Crystal & System & Functional & Remark & e²qQ/h of ⁷³Ge [MHz] & net spin within the atom's Voronoi cell [electrons] \\
\hline
tetragonal GeO$_{2}$ & Tc replacing Ge (TcGe), charge -1, spin 1, about D2h symmetry, nucleus: Ge with 6 O at 1.84 to 1.92 Å, 3.46 Å from the atom with the most spin, mean of 4 alike & DD-PBE0 on HSE06 geometries & - & 24.8 & 0.005 \\
corundum (Al$_{2}$O$_{3}$) & complex of Ge replacing Al and Ga replacing Al (GeAl–GaAl), charge 0, spin 1/2, about C3 symmetry, nucleus: Ge with 6 O at 1.97 to 2.12 Å, part of the defect and with the most spin & DD-PBE0 on HSE06 geometries & this charge is never the stable one & -13.0 & 0.396 \\